Calculated properties

With TASK on r²SCAN geometries, we obtain for GaP (F-43m) with Te replacing 1.56% of the P atoms (3.9×10²⁰ cm⁻³) (periodically repeated neutral dopants, lattice constants fixed at the undoped r2SCAN values, no SOC) (remark: the same calculation in HSE06 missed its lab check) a calculated bandgap shift of the undoped host with the same number of added electrons and a uniform compensating background of -0.013 eV.
Calculations on C-doped BP (F-43m, 3.12% of B sites substituted, 1.3×10²¹ cm⁻³) (periodically repeated neutral dopants, lattice constants fixed at the undoped r2SCAN values, no SOC) with LAK on r²SCAN geometries (remark: the same calculation in HSE06 missed its lab check) yield a calculated bandgap shift of the undoped host with the same number of added electrons and a uniform compensating background of -0.011 eV, an optical mass m_opt with the donors replaced by host atoms and jellium at the same free-electron count of 0.416 m₀ and a Drude plasma frequency of the pristine host with the same electron concentration and a uniform compensating background of 2.11 eV.
Calculations on In2O3 (Ia-3) with Se on 6.25% of the In sites (1.9×10²¹ cm⁻³) (periodic array of neutral dopants, site beside 6 O, at the undoped r2SCAN lattice, site symmetry 1, no spin-orbit coupling) with TASK on r²SCAN geometries (remark: the same calculation in HSE06 missed its lab check; another form is close in energy, and other methods may prefer it) yield a calculated bandgap shift of the undoped host with the same number of added electrons and a uniform compensating background of -0.098 eV, an optical band gap widening (undoped host, same electron concentration, jellium background) of 1.543 eV, an optical mass m_opt with the donors replaced by host atoms and jellium at the same free-electron count of 0.458 m₀ and a Drude plasma frequency of the pristine host with the same electron concentration and a uniform compensating background of 2.40 eV.
With HSE06 on r²SCAN geometries, we obtain for Pmc21 MgZnO2 doped with 1.3×10^21 cm^-3 H on O sites (3.12% substitution) (ordered alloy, periodic array of neutral dopants, site beside 2 Mg and 2 Zn, at the undoped r2SCAN lattice, site symmetry m, no spin-orbit coupling) (remark: this method missed its lab check; another form is close in energy, and other methods may prefer it) a calculated bandgap shift of the undoped host with the same number of added electrons and a uniform compensating background of -0.164 eV, an optical band gap widening (undoped host, same electron concentration, jellium background) of 0.994 eV, an optical mass m_opt with the donors replaced by host atoms and jellium at the same free-electron count of 0.473 m₀ and a Drude plasma frequency of the pristine host with the same electron concentration and a uniform compensating background of 1.96 eV.
Calculations on As-substituted γ-InSe (R3m, 6.25% As on the Se site, 1.1×10²¹ cm⁻³) (layered bulk, q = 0 dopants in a periodic supercell, site adjacent to 3 In on the −z side of its layer, cell fixed at the host r2SCAN+rVV10 lattice, dopant site 3m, spin-orbit coupling not included) with TASK on r²SCAN+rVV10 geometries (remark: the same calculation in HSE06 missed its lab check; another form is close in energy, and other methods may prefer it) yield a calculated energy gap change of the dopant-free host with an equal number of holes in a homogeneous neutralizing background of 0.036 eV, a shift of the absorption edge to higher energy in the dopant-free host with the same number of holes in jellium of 0.928 eV, a hole effective mass from the plasma frequency (undoped host in jellium, same p) of 0.699 m₀ and an unscreened plasma energy Ep of the host crystal with the same hole density compensated by jellium instead of dopant ions of 1.45 eV.
With TASK on r²SCAN geometries, we obtain for BAs (F-43m) with Sn replacing 1.56% of the B atoms (5.7×10²⁰ cm⁻³) (periodically repeated neutral dopants, lattice constants fixed at the undoped r2SCAN values, no SOC) (remark: the same calculation in HSE06 missed its lab check) a calculated bandgap shift of the undoped host with the same number of added electrons and a uniform compensating background of -0.010 eV, an optical mass m_opt with the donors replaced by host atoms and jellium at the same free-electron count of 0.312 m₀ and a Drude plasma frequency of the pristine host with the same electron concentration and a uniform compensating background of 1.59 eV.
With HSE06 on r²SCAN geometries, we obtain for Si (Fd-3m) with Be on 1.56% of the Si sites (7.7×10²⁰ cm⁻³) (periodic array of neutral dopants, at the undoped r2SCAN lattice, no spin-orbit coupling) (remark: this method missed its lab check) a calculated energy gap change of the dopant-free host with an equal number of holes in a homogeneous neutralizing background of -0.014 eV, a hole effective mass from the plasma frequency (undoped host in jellium, same p) of 0.390 m₀ and an unscreened plasma energy Ep of the host crystal with the same hole density compensated by jellium instead of dopant ions of 2.34 eV.
With LAK on r²SCAN geometries, we obtain for In_Cd-doped wurtzite CdS (P63mc, 6.25% of Cd sites, 1.2×10²¹ cm⁻³) (ordered neutral dopants, r2SCAN+rVV10 lattice parameters of the pristine host, spin-orbit coupling neglected) (remark: the same calculation in HSE06 missed its lab check) a calculated bandgap shift of the undoped host with the same number of added electrons and a uniform compensating background of -0.003 eV, an optical band gap widening (undoped host, same electron concentration, jellium background) of 1.518 eV, an optical mass m_opt with the donors replaced by host atoms and jellium at the same free-electron count of 0.509 m₀ and a Drude plasma frequency of the pristine host with the same electron concentration and a uniform compensating background of 1.84 eV.
With LAK on r²SCAN geometries, we obtain for c-ZnS:Cl (F-43m) with Cl_S on 6.25% of S sites, 1.6×10²¹ cm⁻³ (periodically repeated neutral dopants, lattice constants fixed at the undoped r2SCAN values, no SOC) (remark: the same calculation in HSE06 missed its lab check) a calculated bandgap shift of the undoped host with the same number of added electrons and a uniform compensating background of 0.001 eV.
Calculations on Bi-substituted Si3Ge (P-4m2, 0.521% of Si atoms replaced, dopant density 1.9×10²⁰ cm⁻³) (ordered alloy, neutral dopant supercell, mm2 site bonded to 2 Si and 2 Ge, cell not relaxed after doping (undoped r2SCAN lattice), no spin-orbit) with LAK on r²SCAN geometries (remark: the same calculation in HSE06 missed its lab check; another form is close in energy, and other methods may prefer it) yield a calculated bandgap shift of the undoped host with the same number of added electrons and a uniform compensating background of 0.002 eV.
With LAK on r²SCAN geometries, we obtain for ZnTe (F-43m) with P replacing 3.12% of the Te atoms (5.6×10²⁰ cm⁻³) (ordered neutral dopants, r2SCAN+rVV10 lattice parameters of the pristine host, spin-orbit coupling neglected) (remark: the same calculation in HSE06 missed its lab check) a calculated energy gap change of the dopant-free host with an equal number of holes in a homogeneous neutralizing background of 0.003 eV, a shift of the absorption edge to higher energy in the dopant-free host with the same number of holes in jellium of 0.293 eV, a hole effective mass from the plasma frequency (undoped host in jellium, same p) of 0.530 m₀ and an unscreened plasma energy Ep of the host crystal with the same hole density compensated by jellium instead of dopant ions of 1.20 eV.
With r²SCAN, we obtain for GaAlAs2 (P-4m2) with Si on 12.5% of the Ga sites (1.4×10²¹ cm⁻³) (ordered alloy, periodic array of neutral dopants, at the undoped r2SCAN lattice, no spin-orbit coupling) (remark: the same calculation in HSE06 missed its lab check) a calculated bandgap shift of the undoped host with the same number of added electrons and a uniform compensating background of -0.006 eV.
Calculations on Ce-substituted Zn2SnO4 (P4122) (3.12% Zn-site substitution, [Ce] = 7.7×10²⁰ cm⁻³) (ordered neutral dopants, site CN = 4 (O neighbors), undoped-host lattice (r2SCAN), w/o SOC) with TASK on r²SCAN geometries (remark: the same calculation in HSE06 missed its lab check; the relaxation didn't fully converge) yield a calculated bandgap shift of the undoped host with the same number of added electrons and a uniform compensating background of -0.028 eV, an optical band gap widening (undoped host, same electron concentration, jellium background) of 0.858 eV, an optical mass m_opt with the donors replaced by host atoms and jellium at the same free-electron count of 0.414 m₀ and a Drude plasma frequency of the pristine host with the same electron concentration and a uniform compensating background of 1.60 eV.
With HSE06 on r²SCAN geometries, we obtain for Sn-doped GaP (F-43m, 6.25% of Ga sites substituted, 1.5×10²¹ cm⁻³) (periodically repeated neutral dopants, lattice constants fixed at the undoped r2SCAN values, no SOC) (remark: this method missed its lab check) a calculated bandgap shift of the undoped host with the same number of added electrons and a uniform compensating background of -0.061 eV.
With HSE06 on r²SCAN geometries, we obtain for Br-doped ZnSe (F-43m, 6.25% of Se sites substituted, 1.4×10²¹ cm⁻³) (periodically repeated neutral dopants, lattice constants fixed at the undoped r2SCAN values, no SOC) (remark: this method missed its lab check) a calculated bandgap shift of the undoped host with the same number of added electrons and a uniform compensating background of -0.135 eV.
Calculations on γ-InSe (R3m) doped with Br on 2% of the Se sites (3.4×10²⁰ cm⁻³) (layered bulk, periodic neutral impurities, site with 3 In neighbors in the layer's upper half (z), cell held at the host r2SCAN+rVV10 lattice, point group 3m at the dopant, SOC neglected) with TASK on r²SCAN+rVV10 geometries (remark: the same calculation in HSE06 missed its lab check; another form is close in energy, and other methods may prefer it) yield a calculated bandgap shift of the undoped host with the same number of added electrons and a uniform compensating background of -0.012 eV.